formula; symmetry; case; method; result
MgNi3 intermetallic; P6_3/mmc; (10-10) surface plane, 8.9 Å film; r²SCAN; "mean distance to the nearest neighbour 2.421 Å; distance between the film's outermost nuclei 7.862 Å; shortest distance between two atoms 2.294 Å"
gallium monoxide (GaO); Imm2; (110) surface plane, 8.6 Å film; r²SCAN; "mean distance to the nearest neighbour 1.855 Å; distance between the film's outermost nuclei 7.545 Å; shortest distance between two atoms 1.807 Å"
YNi2Al2; I4/mmm; (100) surface, 7.9 Å film; r²SCAN; "mean distance to the nearest neighbour 2.469 Å; distance between the film's outermost nuclei 5.933 Å; shortest distance between two atoms 2.257 Å"
rubidium arsenide Rb3As2; C2/c; (110) surface plane, 6.3 Å film; r²SCAN; "mean distance to the nearest neighbour 3.023 Å; distance between the film's outermost nuclei 4.654 Å; shortest distance between two atoms 2.461 Å"
chromium iron antimonide CrFeSb4; P2/m; (110) surface plane, 5.5 Å film; r²SCAN; "mean distance to the nearest neighbour 2.448 Å; distance between the film's outermost nuclei 3.594 Å; shortest distance between two atoms 1.968 Å"
MgGa3 intermetallic; Pm-3m; (111) surface plane, 7.2 Å film; r²SCAN; "mean distance to the nearest neighbour 2.922 Å; distance between the film's outermost nuclei 4.940 Å; shortest distance between two atoms 2.919 Å"
lead(II) oxide (PbO); P6_3mc; isolated sheet, 2 layers; r2SCAN+rVV10; "mean distance to the nearest neighbour 2.239 Å; height between the outermost atoms 8.992 Å; mean spacing of the layers 6.136 Å"
Pd4NiIn5 intermetallic; P4/mmm; (110) surface plane, 9.1 Å film; r²SCAN; "mean distance to the nearest neighbour 2.726 Å; distance between the film's outermost nuclei 7.169 Å; shortest distance between two atoms 2.570 Å"